Task: estimate the PBEsol ΔSCF on r2SCAN+rVV10 geometries result for a surface Ru atom (bonded to 3 H and 9 Ru, and to I of the adsorbate; 0.1 Å above the adsorbate-free surface's top heavy atom; one of 3 alike) beside reacted SiI4 (split into I3Si (on Ru) and I (on Ru)) on 1 ML H(fcc)/Ru(0001) (coverage 0.99 × 10¹⁴ cm⁻²) (remark: its lab check passed, but had no case like this; other products may be lower).
Answer: Ru 3d5/2 BE (vs. EF, one-point calibration to experiment) 279.79 eV and Ru 3d5/2 chemical shift referenced to the substrate's own Ru 3d5/2 line -0.21 eV